At the r²SCAN+SOC level, tetragonal ordered Sc0.5In0.25Al0.25N [P4/mmm] shows a bulk elastic modulus of 203 GPa.
At the PET-OMat-S (machine-learned potential) level, cubic Cu2NiSn [F-43m] shows a bulk elastic modulus of 128 GPa.
According to PET-OMat-S+D3(BJ) (machine-learned potential), hexagonal ordered In0.5Ga0.5S [P-6m2] has a bulk elastic modulus of 32 GPa.
At the PET-MAD-S 1.6+D3(BJ) (machine-learned potential) level, rhombohedral ordered AlSe0.5S0.5 [R3m] shows a bulk elastic modulus of 41 GPa.